Simulation summary

Within r2SCAN+rVV10, a gain peak (mostly the O-H stretch of OH bonded to Si) in the infrared difference spectrum (after less before, reacting groups only, field normal to the surface, 20 cm-1 line width) of the step O-HfCl3* + H2O2 → O-HfCl2(OOH)* + HCl (earlier: HfCl4 binds at O-H and loses Cl as HCl) on α-cristobalite SiO₂(101) surface with 4.9 single silanol groups per nm² (1.6 nm² per periodic cell) (remark: not checked against measurements; the product may have lower forms) is found to have an infrared intensity gained (per cell, as that of one line of the same height) of 4.2 km/mol.
Within r2SCAN+rVV10, a gain peak (mostly the O-H stretch of hydrogen-bonded OH bonded to Si) in the infrared difference spectrum (after less before, reacting groups only, field normal to the surface, 20 cm-1 line width) of the step O-H* + HfCl4 → O-HfCl3* + HCl on silicon (111) surface terminated with one OH group per outermost atom (1.2 nm² per periodic cell) (remark: not checked against measurements; an idealized termination; the product may have lower forms) is found to have an infrared intensity gained (per cell, as that of one line of the same height) of 100 km/mol.
A gain peak (mostly the antisymmetric C-H stretch of CH3 bonded to Si) in the infrared difference spectrum (after less before, reacting groups only, field normal to the surface, 20 cm-1 line width) of the step SiMe3(NMe2) → SiMe3* + NMe2* on clean monoclinic ZrO₂(1̄11) surface (1.3 nm² per periodic cell) was studied in r2SCAN+rVV10 (remark: not checked against measurements; the product may have lower forms), where its infrared intensity gained (per cell, as that of one line of the same height) equals 21 km/mol.
A gain peak (mostly the Ge-H stretch of GeH bonded to three Ge) in the infrared difference spectrum (after less before, reacting groups only, field normal to the surface, 20 cm-1 line width) of the step B2H6(g) → BH3* + BH3(g) (at two bonded surface atoms (bare Ge and bare Ge)) on otherwise H-covered Ge(110) (1.4 nm² cell) was studied in r2SCAN+rVV10 (remark: not checked against measurements; the product may have lower forms), where its infrared intensity gained (per cell, as that of one line of the same height) equals 10 km/mol.
A gain peak (mostly the scissor of NH2 bonded to Hf and N) in the infrared difference spectrum (after less before, reacting groups only, field normal to the surface, 20 cm-1 line width) of the step N-HfCl3* + N2H4 → N-HfCl2(NHNH2)* + HCl (earlier: HfCl4 binds at N-H and loses Cl as HCl) on β-Si3N4(0001) with 6.0 NH2 and 6.0 NH per nm² (1.5 nm² cell) was studied in r2SCAN+rVV10 (remark: not checked against measurements; the product may have lower forms), where its infrared intensity gained (per cell, as that of one line of the same height) equals 7.3 km/mol.
Within r2SCAN+rVV10, a gain peak (mostly the antisymmetric C-H stretch of CH3 bonded to Si) in the infrared difference spectrum (after less before, reacting groups only, field normal to the surface, 20 cm-1 line width) of the step O-H* + SiMe3(NMe2) → O-SiMe3* + HNMe2 on Si₀.₅Ge₀.₅(100) in which the dimer Si carries OH and the dimer Ge carries H, alternating sides along the row (1.2 nm² per periodic cell) (remark: not checked against measurements; one random arrangement of the alloy; the product may have lower forms) is found to have an infrared intensity gained (per cell, as that of one line of the same height) of 9.3 km/mol.